{"compound": "C₁₈H₂₀CoN₄O₆", "space_group": "P-1", "method": "r2SCAN+rVV10", "valence band edge splitting ΔE_v between spin channels [eV]": 0.32, "absolute difference between majority- and minority-spin CBM energies [eV]": 0.86}
{"compound": "AsCaO₅V", "space_group": "P2₁", "method": "r²SCAN", "valence band edge splitting ΔE_v between spin channels [eV]": 3.33, "absolute difference between majority- and minority-spin CBM energies [eV]": 0.44}
{"compound": "CsMnO₁₈P₆", "space_group": "P-1", "method": "r2SCAN+U", "valence band edge splitting ΔE_v between spin channels [eV]": 0.17, "absolute difference between majority- and minority-spin CBM energies [eV]": 0.27}
{"compound": "Cl₆CsNaU", "space_group": "P-31c", "method": "r2SCAN+U", "valence band edge splitting ΔE_v between spin channels [eV]": 1.56, "absolute difference between majority- and minority-spin CBM energies [eV]": 0.91}
{"compound": "Cl₆Cs₂KMn", "space_group": "I4/mmm", "method": "r2SCAN+U+rVV10", "valence band edge splitting ΔE_v between spin channels [eV]": 0.61, "absolute difference between majority- and minority-spin CBM energies [eV]": 2.61}
{"compound": "EuLiO₄Si", "space_group": "P2₁/c", "method": "r²SCAN", "valence band edge splitting ΔE_v between spin channels [eV]": 0.49, "absolute difference between majority- and minority-spin CBM energies [eV]": 3.90}
{"compound": "CaNi₂O₄", "space_group": "Pbcm", "method": "r2SCAN+U", "valence band edge splitting ΔE_v between spin channels [eV]": 0.29, "absolute difference between majority- and minority-spin CBM energies [eV]": 1.67}
{"compound": "K2PuCl5", "space_group": "Pnma", "method": "r2SCAN+U", "valence band edge splitting ΔE_v between spin channels [eV]": 1.43, "absolute difference between majority- and minority-spin CBM energies [eV]": 1.63}